At the optB88-vdW//rev-vdW-DF2 level, PH2 adsorbed on Ru/Si-terminated CsCl-type RuSi(110) (remark: the same calculation in rev-vdW-DF2 missed its lab check) shows a formation energy (against PH3(g) and H2(g)) of -1.30 eV. At the r2SCAN+rVV10//rev-vdW-DF2 level, Ir(cyclo[CCHCHCHCH])(C2H4)2 on Ir(111) (remark: the same calculation in rev-vdW-DF2 missed its lab check) shows a formation energy (against Ir(s), CH4(g) and H2(g)) of 8.16 eV. According to r2SCAN+rVV10//rev-vdW-DF2, SiH on Mo(111) (remark: the same calculation in rev-vdW-DF2 missed its lab check) has a formation energy (against SiH4(g) and H2(g)) of -2.24 eV. According to DD-PBE0, a substitutional nitrogen impurity (N_O) in amorphous InGaZnO4 (at an O site originally bonded to Ga at 1.86 Å, In at 2.17 Å, Zn at 2.18 Å, Zn at 2.19 Å, Fermi level at the conduction band minimum, against ½N2 and ½O2) (remark: a learned potential made the glass; not checked against measurements, and a related check on crystals missed; one site in one model) has a formation energy (charge +1) of 5.29 eV and a formation energy (charge -1) of 3.39 eV.